| compound | space group | method | result | expt. |
|---|---|---|---|---|
| Na3GaSe3 | P21/c | r2SCAN+rVV10 shifted to the HSE06 gap | refractive index n (λ → ∞) 2.14; ε∞ 4.59; refractive index at 589 nm 2.26; optical anisotropy Δn in the long-wavelength limit 0.040; Δn at 589 nm 0.048; Abbe's number 13 | - |
| SrBiO2F | P21/m | r2SCAN shifted to the HSE06 gap | refractive index n (λ → ∞) 1.89; ε∞ 3.58; refractive index at 589 nm 1.95; optical anisotropy Δn in the long-wavelength limit 0.106; Δn at 589 nm 0.124; Abbe's number 21 | - |
| Cs2RbPaF8 | I-4m2 | r2SCAN shifted to the HSE06 gap | refractive index n (λ → ∞) 1.50; ε∞ 2.24; refractive index at 589 nm 1.51; optical anisotropy Δn in the long-wavelength limit 0.000; Δn at 589 nm 0.000; Abbe's number 65 | - |
| CsK2F3 | P-3m1 | r2SCAN shifted to the HSE06 gap | refractive index n (λ → ∞) 1.45; ε∞ 2.11; refractive index at 589 nm 1.46; optical anisotropy Δn in the long-wavelength limit 0.005; Δn at 589 nm 0.005; Abbe's number 86 | - |
| TlGaSb2O8 | Cmmm | r2SCAN shifted to the HSE06 gap | refractive index n (λ → ∞) 2.03; ε∞ 4.14; refractive index at 589 nm 2.10; optical anisotropy Δn in the long-wavelength limit 0.110; Δn at 589 nm 0.094; photon energy at which the direct absorption coefficient reaches 1 μm⁻¹ 2.90 eV | - |
| KAgZrSe3 | Cmcm | r2SCAN+rVV10 shifted to the HSE06 gap | refractive index n (λ → ∞) 2.92; ε∞ 8.50; refractive index at 589 nm 3.40; optical anisotropy Δn in the long-wavelength limit 0.499; Δn at 589 nm 0.925; photon energy at which the direct absorption coefficient reaches 1 μm⁻¹ 1.16 eV | - |
| BaHoCuTe3 | Cmcm | r2SCAN+rVV10 shifted to the HSE06 gap | refractive index n (λ → ∞) 2.84; ε∞ 8.06; refractive index at 589 nm 3.25; optical anisotropy Δn in the long-wavelength limit 0.094; Δn at 589 nm 0.094; photon energy at which the direct absorption coefficient reaches 1 μm⁻¹ 1.89 eV | - |
| Co3NbO8 | Cc | r2SCAN+U shifted to the HSE06 gap | refractive index n (λ → ∞) 2.70; ε∞ 7.28; refractive index at 589 nm 3.09; optical anisotropy Δn in the long-wavelength limit 0.255; Δn at 589 nm 0.430; photon energy at which the direct absorption coefficient reaches 1 μm⁻¹ 2.28 eV | - |
| KSrCuF6 | P312 | r2SCAN shifted to the HSE06 gap | refractive index n (λ → ∞) 1.51; ε∞ 2.27; refractive index at 589 nm 1.53; optical anisotropy Δn in the long-wavelength limit 0.005; Δn at 589 nm 0.004; Abbe's number 27 | - |
| RbTlMoS4 | Cmcm | r2SCAN+rVV10 shifted to the HSE06 gap | refractive index n (λ → ∞) 2.59; ε∞ 6.72; refractive index at 589 nm 3.00; optical anisotropy Δn in the long-wavelength limit 0.051; Δn at 589 nm 0.321; photon energy at which the direct absorption coefficient reaches 1 μm⁻¹ 1.66 eV | - |
| NaGaSi3O8 | P-1 | r2SCAN shifted to the HSE06 gap | refractive index n (λ → ∞) 1.54; ε∞ 2.38; refractive index at 589 nm 1.55; optical anisotropy Δn in the long-wavelength limit 0.015; Δn at 589 nm 0.015; Abbe's number 76 | NaGaSi3O8 (phase not stated): refractive index 1.558 (at 589 nm, greatest principal value) |
| Ac2Zr2O7 | Fd-3m | r2SCAN shifted to the HSE06 gap | refractive index n (λ → ∞) 2.01; ε∞ 4.05; refractive index at 589 nm 2.05; Abbe's number 41; photon energy at which the direct absorption coefficient reaches 1 μm⁻¹ 6.12 eV; calculated optical absorption onset relative to Eg 0.38 eV | - |